Computed values

Compound & Symmetry & Theory & Remark & Result & observed \\
\hline
barium magnesium silicide (BaMg2Si2) & P4/nmm & DFT (r2SCAN) & - & N_5d(EF) of Ba in states/(eV·Ba atom) 0.14; N_3p(EF) of Si in states/(eV·Si atom) 0.29 & - \\
intermetallic ZrTi3In3 & P6_3/m & DFT (r2SCAN) & - & mean Zr Bader volume 18.2 Å³; mean Ti Bader volume 15.3 Å³; mean In Bader volume 25.2 Å³ & - \\
intermetallic Ba2Au3In4Bi & P-4m2 & DFT (r2SCAN) & - & electron occupation of the 5p subshell per barium atom 6.0; mean energy of the filled barium 5p states measured from the Fermi level -13.97 eV; electron occupation of the 5d subshell per gold atom 9.7; mean energy of the filled gold 5d states measured from the Fermi level -4.59 eV; electron occupation of the 5s subshell per indium atom 1.4; mean energy of the filled indium 5s states measured from the Fermi level -5.32 eV & - \\
intermetallic Y3Zn4In2 & C2/m & DFT (r2SCAN) & metallic, and in good metals electrons carry most of the heat & B/G 1.52; longitudinal elastic wave velocity (vl) 4.58 km/s; S-wave velocity VS 2.71 km/s; Debye velocity 3.00 km/s; θD 320 K; κL,min 0.71 W/mK & - \\
scandium(III) tellurite & Pnma & r²SCAN shifted to the HSE06 gap & - & index of refraction for a-polarized light (589 nm) 2.12; refractive index at 589 nm for light polarized along b 2.19; refractive index along the c axis at 589 nm 2.23 & - \\
titanium copper carbide (Ti4CuC2) & Cmcm & DFT (r2SCAN) & - & N_3d(EF) of Ti in states/(eV·Ti atom) 0.74; N_3d(EF) of Cu in states/(eV·Cu atom) 0.18; N_2p(EF) of C in states/(eV·C atom) 0.075 & - \\
wolframite-type manganese(II) molybdate & - & r²SCAN+U & - & shear modulus μ 39.9 GPa; modulus of elasticity in tension 109 GPa; Poisson's coefficient ν 0.36; mass per unit volume 5.20 g/cm^3; inverse volume compressibility 127 GPa; Ranganathan–Ostoja-Starzewski anisotropy index 4.2 & MnMoO4 (C2/m): density 4.05 g/cm³ \\
intermetallic La4ZnAl3 & R-3m & DFT (r2SCAN) & - & electron occupation of the 5d subshell per lanthanum atom 2.4; mean energy of the filled lanthanum 5d states measured from the Fermi level -1.73 eV; electron occupation of the 4f subshell per lanthanum atom 0.2; mean energy of the filled lanthanum 4f states measured from the Fermi level -0.91 eV; electron occupation of the 3d subshell per zinc atom 10; mean energy of the filled zinc 3d states measured from the Fermi level -7.17 eV & - \\
intermetallic YMgSn & P-62m & DFT (r2SCAN) & - & density of states at the Fermi level 0.46 per eV per atom & - \\
intermetallic Mg4IrAg & C2/m & DFT (r2SCAN) & - & mean Mg Bader volume 7.2 Å³; mean Ir Bader volume 43.5 Å³; mean Ag Bader volume 35.8 Å³ & - \\
ScMo2O7F & P2/c & DFT (r2SCAN) & - & heat of formation -2.65 eV/atom & - \\
MgAu3 & P63/mmc & DFT (r2SCAN) & - & absorptive part ε2 of the interband dielectric function averaged from 800 to 2500 nm 41 & - \\